{"compound": "phosphosilicate glass with one P to eight Si (modelled as Si32P4O74)", "system": "one H2O molecule, at one cell's bottleneck, in a ring of 9 Si, 2 P and 11 O atoms, centred 1.54 Å from the nearest atom of the undisturbed glass, closest contact H to O 1.61 Å, at the transition state", "method": "r²SCAN+rVV10", "remark": "the glass is a bond-switching model", "highest harmonic frequency of the guest (host atoms fixed) [cm^-1]": 3840, "harmonic wavenumber ν̃ of the 2nd highest guest mode in a rigid glass matrix [cm^-1]": 3470, "harmonic vibrational frequency of the guest's 3rd highest mode with the glass atoms frozen [cm^-1]": 1640, "harmonic vibrational frequency of the guest's 4th highest mode with the glass atoms frozen [cm^-1]": 700, "harmonic vibrational frequency of the guest's 5th highest mode with the glass atoms frozen [cm^-1]": 520, "harmonic vibrational frequency of the guest's 6th highest mode with the glass atoms frozen [cm^-1]": 370}
{"compound": "reaction Ir(EtCp)(cod)(g) + SiCl4(g) + 9/2 H2(g) → IrSi(s) + cyclo[C(CHCH3)CHCHCHCH](g) + 2 C2H4(g) + C2H2(g) + 2 CH4(g) + 4 HCl(g)", "system": "cod: 1,5-cyclooctadiene", "method": "ωB97M(2) with measured sublimation enthalpies and rev-vdW-DF2's formation energy of the solid", "remark": "the same calculation in ωB97M-V missed its lab check", "heat of reaction at 298 K (ΔH) [eV]": 4.74}
{"compound": "wurtzite ZnO co-doped with Li (16.7% of cation sites) and Sc (16.7% of cation sites)", "system": "unstressed, disorder represented by a single Zn₃₂Li₈Sc₈O₄₈ quasirandom cell", "method": "DFT (r2SCAN)", "remark": "not checked against measurements", "basal-plane static dielectric constant at fixed strain": 9.09, "low-frequency dielectric constant for E ∥ c, clamped cell": 13.80}
{"compound": "amorphous Si₄₄N₆₂H₂₆ (a model of SiN:H at 20 at.% H concentration)", "system": "reaction Si-N + H2O → Si-OH + H-N of one molecule with one Si-N bond, attack on Si bonded to 4 N, cleaving one typical 1.76 Å bond to N that links 3 Si, at 120° and 122° to that bond", "method": "transition-state theory on r²SCAN+rVV10", "remark": "not checked against measurements; the glass is a bond-switching model; may be several orders of magnitude too high; the attacked bond doesn't fully break; no tunnelling or back reaction", "log10 of the reaction rate constant k in s⁻¹ at 25 °C, starting from the molecular precursor state beside the bond": -22.5, "reaction rate per bond at 25 °C in equilibrium with a gas reservoir at 1 bar (log10 of the value in s⁻¹)": -25.9}
{"compound": "W substituting for Ta in amorphous Cu₅₀Ta₅₀", "system": "unweighted average over sites", "method": "RPBE on r²SCAN geometries", "remark": "not checked against measurements; a learned potential made the glass; some hops don't start from their lowest state; only 2 sites gave a value; sites were chosen for an easy hop of the host's atom", "binding energy with an adjacent tantalum vacancy, positive when binding is favorable [eV]": -0.34, "Em into a neighbouring V_Ta [eV]": 0.71}
{"compound": "TiN(111)/o-Hf₀.₅Zr₀.₅O₂/TiN(111) heterostructure with extra O at an areal density of 5.6 nm⁻²", "system": "O atom (bonded to 1 B at 1.49 Å, 3 Hf at 2.17 to 2.27 Å and 1 Zr at 2.65 Å; bonded to the added B; 2.6 Å into the orthorhombic Hf0.5Zr0.5O2 from the electrode's outer plane that the polarization points towards) at interstitial B (1.6 Å into the orthorhombic Hf0.5Zr0.5O2 from the electrode's outer plane that the polarization points towards) in a stack", "method": "DFT (r2SCAN)", "remark": "one small model of the interface; the oxide has a head-to-head domain wall; includes a wider rearrangement of the stack; atoms move off their sites", "ground-state net Bader charge on the oxygen atom [e]": -1.51, "number of screening electrons drawn onto the core-hole atom in states within roughly 1 eV of the Fermi energy": -0.01}
{"compound": "3C-carborundum", "space_group": "F4̄3m", "system": "Si-site Hf (HfSi), uncharged", "method": "DFT (PBEsol)", "remark": "from a small supercell, whose images affect the defect strongly", "interatomic separation r(Hf-C) for the 4 C atoms closest to Hf [angstrom]": 2.08, "Hf–C bond-stretching stiffness for each of the 4 C atoms closest to Hf [eV/Å²]": 15.3}
{"compound": "(001) facet of monoclinic-phase HfO₂, fluorinated to 7.6 bridging F per nm²", "system": "O atom (bonded to Mo) of intact adsorbed MoO2Cl2, coverage 0.95 × 10¹⁴ cm⁻²", "method": "r²SCAN on r²SCAN+rVV10 geometries", "remark": "one of several forms of this termination; the surface is metastable, as it has a lower form; partly dissociated, with a bond stretched by over 18%", "net Bader charge of the oxygen atom in the ground state [e]": -0.69, "Bader charge on O in the core-hole state, including the charge of the hole [e]": -0.46, "number of electrons gained by the adsorbate on core-hole formation from Bader analysis, which overestimates the charge transfer": 0.29}
{"compound": "α-cristobalite SiO₂(101) with 4.9 Q3 silanols (single Si-OH) per nm²", "system": "reaction O-MoOCl3* + H2O → O-MoCl3(OH)2* (addition across a double bond; following O-H* + MoOCl4 → O-MoOCl3* + HCl; the grafted Mo is bonded to one O of the surface), 1.63 nm² slab cell", "method": "RPBE//r²SCAN+rVV10", "remark": "not checked against measurements", "reactant adsorption energy (negative if bound) [eV]": -0.49, "energy of the product relative to the separated reactants [eV]": 0.61, "reaction energy relative to the separated reactants, product at the best site found [eV]": 0.55}
{"compound": "bare RuAl(110) surface", "system": "surface Ru atom (bonded to H, 6 Al and 4 Ru; 0.1 Å above the adsorbate-free surface's top heavy atom) beside reacted MeSH (split into CH3S (on Ru) and H (on Ru)), coverage 1.00 × 10¹⁴ cm⁻²", "method": "PBEsol ΔSCF on r²SCAN+rVV10 geometries", "remark": "its lab check passed, but had no case like this; its calibration, in a metal, may not carry over; other products may be lower", "Ru 3d5/2 binding energy (referenced to the Fermi level, calibrated to one measured line) [eV]": 278.63}
{"compound": "La-substituted β-Ga₂O₃ (C2/m, La on Ga sites, La/(La+Ga) = 8.33 at.%, 3.2×10²¹ cm⁻³)", "system": "ordered neutral dopants, site CN = 6 (O neighbors), undoped-host lattice (r2SCAN), w/o SOC", "method": "DFT (r2SCAN)", "remark": "the same calculation in HSE06 missed its lab check; other states lie between the host-like edges", "theoretical change in the gap between the host-like VBM and CBM on doping [eV]": 0.386}
{"compound": "amorphous InGaZnO_x (In/Ga/Zn molar ratio 2/1/1)", "system": "Ga atom (bonded to 4 O; 3.41 Å from the defect) at an O vacancy (charge 0; the missing O was bonded to 2 In and 2 Zn; nearest metals Zn at 1.6 Å, Zn at 1.9 Å, In at 2.1 Å, In at 2.5 Å and Ga at 3.4 Å)", "method": "HSE06 on r²SCAN geometries", "remark": "such values missed their lab check; a learned potential made the glass", "NQCC C_Q for Ga-71 [MHz]": -16.5}
{"compound": "the reaction Mo((CH3)3CN)2(C2H4)Cl* → Mo((CH3)3CN)2Cl* + C2H4* on Mo(110)", "method": "harmonic transition-state theory on optB88-vdW//rev-vdW-DF2", "remark": "the same calculation in rev-vdW-DF2 missed its lab check on barriers", "log10 k_fwd (s⁻¹) at 200 °C": 11.4, "log10 k_fwd (s⁻¹) at 300 °C": 11.8, "log10 k_fwd (s⁻¹) at 400 °C": 12.0, "lg(k_rev/s⁻¹) at 300 °C, site-normalised, unit coverages": 8.9}
{"compound": "(OH + H)/Ge(100)-(2×1) with one pair on every dimer and all pairs oriented alike along the row", "system": "band of the symmetric Si-C stretch of CH3 bonded to Si (one mode per cell) at the reacting site after the step O-H* + SiMe3(NMe2) → O-SiMe3* + HNMe2, lateral cell size 1.3 nm²", "method": "DFT (PBEsol)", "remark": "the product may have lower forms", "harmonic vibrational frequency [cm^-1]": 619}
{"compound": "clean Si-Co-Si trilayer-terminated CoSi₂(111)", "system": "surface Co atom (bonded to 2 H and 7 Si; 0.3 Å below the adsorbate-free surface's top heavy atom) beside reacted H2 (split into 2 × H (on Co and Si)), coverage 0.91 × 10¹⁴ cm⁻²", "method": "PBEsol ΔSCF on r²SCAN+rVV10 geometries", "remark": "its lab check passed, but had no case like this; other products may be lower", "Co 2p3/2 core-level shift with respect to the substrate line [eV]": 0.08}
{"compound": "oxygen-deficient ferroelectric o-phase ZrO₂ (Pca2_1), uncompensated, O-site vacancy fraction 1.56%", "system": "Zr₃₂O₆₃ supercell, -2% biaxial strain in the (001) film plane", "method": "DFT (PBEsol)", "remark": "not checked against measurements", "unit-cell parameter a [angstrom]": 5.150, "b lattice parameter [angstrom]": 4.950, "unit-cell edge c [angstrom]": 5.134}
{"compound": "isolated neutral Ru–Au atom pair", "system": "ΔE = E_pair − ΣE_atom, lowest electronic state identified", "method": "scalar-relativistic Hartree-Fock", "remark": "not checked against measurements", "V(r = 1.5 Å) [eV]": 31.23, "V(r = 1.6 Å) [eV]": 21.24, "V(r = 1.8 Å) [eV]": 8.919, "V(r = 2 Å) [eV]": 3.309, "V(r = 2.2 Å) [eV]": 0.840, "V(r = 2.4 Å) [eV]": -0.204}
{"compound": "gas-phase ion-pair formation e⁻ + Pd(allyl)(NH2) → Pd(NH2)⁻ + allyl⁺ + e⁻", "method": "ωB97M-V//ωB97X-D3(BJ)", "remark": "not checked against measurements", "reaction threshold energy from thermochemistry at 0 K [eV]": 9.50}
{"compound": "gaseous [Sr(NH2)2]2", "method": "PBE0-D3(BJ)", "molecular dipole [D]": 9.40, "energy of the highest-lying occupied molecular orbital [eV]": -4.33, "theoretical E_gap (HOMO-LUMO) [eV]": 3.01, "E_ZPVE [kJ mol⁻¹]": 249.5, "S°(298 K) [J/(mol K)]": 480, "harmonic vibrational frequency of the most intense IR band [cm^-1]": 532}
{"compound": "Cu₂O(100) slab with 5.6 bridge-bonded OH per nm² (native Cu oxide model)", "system": "HfCl4 adsorbed on a full inhibitor layer of acetic acid (bound by AcOH + OH* → C2H3O2* + H2O; 5.6 per nm²), less one molecule per cell,, lateral cell area: 1.43 nm²", "method": "transition-state theory on rev-vdW-DF2//r²SCAN+rVV10", "remark": "not checked against measurements; with estimated vibrations", "activation energy of non-dissociative desorption at 250 °C (Arrhenius) [eV]": 1.37, "common logarithm of k_des in s⁻¹ for the molecularly adsorbed species leaving intact at 150 °C": 1.0, "common logarithm of k_des in s⁻¹ for the molecularly adsorbed species leaving intact at 250 °C": 4.2, "common logarithm of k_des in s⁻¹ for the molecularly adsorbed species leaving intact at 350 °C": 6.3}
{"compound": "a-InZnO (In:Zn = 1:3)", "system": "mean spectrum of 8 random O atoms, defect-free, melt-quenched sample 1, broadened by 1 eV, energy scale aligned to the experimental peak of ZnO", "method": "r²SCAN with half a core hole", "remark": "not checked against measurements; a learned potential made the glass", "maximum cross-section σ_max of the 1st of 2 O K-edge absorption peaks [Mb]": 0.93, "absolute height of the 2nd of 2 peaks in the oxygen K-edge absorption spectrum [Mb]": 0.91}
{"compound": "boron monoarsenide", "space_group": "F4̄3m", "system": "antiphase domain boundary on (110), after a lateral shift from the ideal structure, 2% in-plane biaxial compressive strain", "method": "LDA on r²SCAN geometries", "remark": "not checked against measurements", "fault energy per unit area [mJ/m²]": 336}
{"compound": "gas-phase dissociative ionization e⁻ + MoCpCl2 → MoCpCl⁺ + Cl + 2 e⁻", "method": "r²SCAN-D4//ωB97X-D3(BJ)", "remark": "not checked against measurements", "reaction threshold energy from thermochemistry at 0 K [eV]": 10.51}
{"compound": "Al(CH3CH(CH2)CH3)3 adsorbed on Al-terminated θ-CuAl2(001) precovered with 2.7 CH3CH(CH2)CH3 per nm²", "system": "simulation cell of 1.83 nm² in the surface plane", "method": "rev-vdW-DF2", "remark": "the layer rearranges into a higher form than its reference, and a lower one may exist; it may split as it lands; the search may have missed a lower arrangement of the layer", "net QTAIM charge on the adsorbate [e]": -0.22, "work-function difference between the surface with and without the adsorbate [eV]": -0.10, "wavenumber of the stiffest harmonic adsorbate mode [cm^-1]": 3022}
{"compound": "isolated neutral Si–Tc atom pair", "system": "ΔE = E_pair − ΣE_atom, lowest electronic state identified", "method": "scalar-relativistic Hartree-Fock", "remark": "not checked against measurements", "V(r = 0.5 Å) [eV]": 1146.7, "V(r = 0.6 Å) [eV]": 653.4, "V(r = 0.7 Å) [eV]": 402.7, "V(r = 0.8 Å) [eV]": 257.3, "V(r = 0.9 Å) [eV]": 165.6, "V(r = 1 Å) [eV]": 106.1}
{"compound": "cyclo-C(C)CCHCHCH_ads at the Rh(211) surface", "method": "optB88-vdW//rev-vdW-DF2", "remark": "the same calculation in rev-vdW-DF2 missed its lab check", "formation energy relative to CH₄(g) and H₂(g) [eV]": 6.22}
{"compound": "unsupported 8-cation-layer Hf₀.₅Zr₀.₅O₂ (100) slab cleaved from the tetragonal P42/nmc phase", "system": "Miller indices referred to a 3.6 × 3.6 × 5.2 Å cell, alternating Hf and Zr planes, 3 O each replaced by 2 F per surface per 37 Å² cell", "method": "LDA on r²SCAN+rVV10 geometries", "remark": "not checked against measurements; it may have no barrier to the lower form; only metastable", "E_surf (mean of both faces, relative to the crystal and free HF and H2O at 0 K) [J m-2]": -0.83, "E − E_ref (ref.: bulk monoclinic P21/c with isolated HF and H₂O at 0 K) [meV per cation]": -154.8, "magnitude of the vacuum potential step across the slab [eV]": 0.60}
{"compound": "bare monoclinic ZrO2(-111)", "system": "F atom (bonded to 3 Zr of the surface) of reacted F2 (split into 2 × F (on Zr)), coverage 0.75 per nm²", "method": "HSE06 ΔSCF on r²SCAN+rVV10 geometries", "remark": "its lab check passed, but had no case like this; other products may be lower", "EB(F 1s) (adsorbate-free surface E_vac = 0, calibrated to one experimental line) [eV]": 690.32}
{"compound": "amorphous In-Ga oxide (In:Ga = 1:5)", "system": "O atom (bonded to 3 Ga at 1.84 to 2.03 Å), defect-free, quenched sample 1", "method": "r²SCAN with semicore states", "remark": "such values missed their lab check; a learned potential made the glass", "¹⁷O quadrupole coupling C_Q (eQV_zz/h) [MHz]": 3.50}
{"compound": "β-Si₃N₄(0001) (6.0 NH₂/nm², 6.0 NH/nm²)", "system": "B atom (in BCl2; bonded to 2 Cl, and to N of the surface) of the adsorbed product of the step N-H* + BCl3 → N-BCl2* + HCl, coverage 0.67 × 10¹⁴ cm⁻²", "method": "r²SCAN ΔSCF on r²SCAN+rVV10 geometries", "remark": "its lab check passed, but had no case like this; the product may have lower forms; less sure, as electrons probably drifted into a level that the hole pulls down", "EB(B 1s) (adsorbate-free surface E_vac = 0, calibrated to one experimental line) [eV]": 196.22}
{"compound": "gas-phase reaction TiI4 + H2O → TiI3(OH) + HI", "method": "transition-state theory on r²SCAN-D4//PBE0-D3(BJ)", "remark": "not checked against measurements; the barrier from the reactants' complex may be much higher", "common logarithm of the pseudo-unimolecular rate constant in s⁻¹ at 200 °C with the co-reactant at 100 Pa": 0.0, "common logarithm of the pseudo-unimolecular rate constant in s⁻¹ at 300 °C with the co-reactant at 100 Pa": 0.7, "common logarithm of the pseudo-unimolecular rate constant in s⁻¹ at 400 °C with the co-reactant at 100 Pa": 1.2}
{"compound": "HfSiO4", "space_group": "I41/amd", "system": "vacancy of Si, charge -4, atom: Si with 6 O at 1.80 Å, part of the defect", "method": "r²SCAN ΔSCF", "remark": "such values missed their lab check; the frozen core may make Si's shifts 10 to 20% too large", "Si 2p core-level binding energy shift from the defect-free crystal [eV]": -1.12, "initial-state term of ΔEB(Si 2p) (defective minus perfect crystal) [eV]": -0.76, "final-state term of the Si 2p CLS (referenced to the defect-free bulk) [eV]": -0.36}